{"compound": "Ta₂Si₃As", "space_group": "Pmma, No. 51", "method": "r²SCAN", "average volume per atom [A^3/atom]": 16}
{"compound": "Ge₂Nb₇N₆", "space_group": "P6̄m2, No. 187", "system": "(0001) slab", "method": "r²SCAN", "surface energy per unit area [J m⁻²]": 0.7}
{"compound": "K₃AgSn₃Se₈", "space_group": "P4/nbm, No. 125", "method": "G0W0 from r2SCAN (with r2SCAN's spin-orbit coupling added)", "minimum vertical band gap from one-shot GW with spin-orbit coupling [eV]": 2.34, "calculated direct QP gap minus fundamental QP gap (G_0W_0, SOC included) [eV]": 0.01}
{"compound": "NbIr₈", "space_group": "I4/mmm, No. 139", "method": "r²SCAN", "average volume per atom [A^3/atom]": 15}
{"compound": "CuAu₂TaTe₄", "space_group": "Pma2, No. 28", "method": "r2SCAN+rVV10", "bulk modulus B [GPa]": 35}
{"compound": "CsZr₂As₃", "space_group": "R3̄m, No. 166", "method": "r²SCAN", "bulk modulus B [GPa]": 57}
{"compound": "KHf₂TaN₄", "space_group": "P6₃mc, No. 186", "method": "r²SCAN", "crystal density [g/cm³]": 10.27, "signed distance to the hull of all other phases (positive above) [meV atom⁻¹]": 104, "atomisation energy per atom [eV/atom]": 6.53, "D(E_F) [per eV per atom]": 0.16}
{"compound": "WPtAg", "space_group": "P4/nmm, No. 129", "system": "no spin", "method": "r²SCAN", "average volume per atom [A^3/atom]": 16}
{"compound": "Ca5Pd2As", "space_group": "I4/mcm", "method": "r²SCAN", "modulus of rigidity (G) [GPa]": 20, "Young's modulus of elasticity [GPa]": 52}
{"compound": "Li2Cr2O7", "space_group": "P21/c", "method": "r2SCAN+rVV10", "modulus of rigidity (G) [GPa]": 30, "Young's modulus of elasticity [GPa]": 74}
{"compound": "Zr₃WC₄", "space_group": "P6₃/mmc, No. 194", "method": "r²SCAN", "crystal density [g/cm³]": 8.60, "atomisation energy per atom [eV/atom]": 7.71, "D(E_F) [per eV per atom]": 0.06}
{"compound": "Ti₂TaSn₂C₂", "space_group": "R3̄m, No. 166", "system": "(0001) slab", "method": "r²SCAN", "work function φ [eV]": 5.1}
{"compound": "Ca2TiO4", "space_group": "Pbam", "method": "r²SCAN", "bulk modulus B [GPa]": 143}
{"compound": "LiTlBaMgCrO₄(PO₄)₂", "space_group": "P3̄, No. 147", "method": "r2SCAN+rVV10", "magnetic moment per atom [μB per atom]": 0.0}
{"compound": "Cu₅PdSe₄", "space_group": "P4̄, No. 81", "system": "(1 0 0) slab", "method": "r²SCAN", "surface energy per unit area [J m⁻²]": 0.5}
{"compound": "ScVC₂", "space_group": "P6₃/mmc, No. 194", "method": "r²SCAN", "formation energy per atom [eV/atom]": -0.7}
{"compound": "Na2ScSbSe4", "space_group": "R-3m", "system": "(01-12) surface", "method": "r2SCAN+rVV10", "surface energy per unit area [J m⁻²]": 0.6}
{"compound": "LaBi₃Ge₅HBO₁₇", "space_group": "P1, No. 1", "method": "r2SCANh", "formation energy per atom [eV/atom]": -1.8}
{"compound": "GdAlTiO₅", "space_group": "Pbam, No. 55", "method": "r2SCAN+U", "bulk modulus B [GPa]": 187}
{"compound": "RbBiSe₂", "space_group": "R3̄m, No. 166", "system": "neutral V_Se", "method": "r2SCAN+rVV10", "total magnetic moment change ΔM upon vacancy formation [μB]": 0.00}
{"compound": "Tl₄RhRu₃O₁₄", "space_group": "Pmna, No. 53", "method": "r²SCAN", "average volume per atom [A^3/atom]": 12}
{"compound": "In₃AlSb₂As₂", "space_group": "P222₁, No. 17", "method": "r2SCAN+rVV10", "modulus of rigidity (G) [GPa]": 28, "Young's modulus of elasticity [GPa]": 71}
{"compound": "Rb₂CuNbTe₄", "space_group": "Fddd, No. 70", "system": "neutral V_Cu, Cu-rich", "method": "r2SCAN+rVV10", "energy of formation [eV]": 1.3}
{"compound": "ordered Mg₀.₈Cd₀.₂S", "space_group": "C2/m, No. 12", "system": "(1 0 1) slab, against: water", "method": "r2SCAN+rVV10", "VBM depth below vacuum (semi-local functional) [eV]": 5.40, "electron affinity (semilocal DFT) [eV]": 2.83}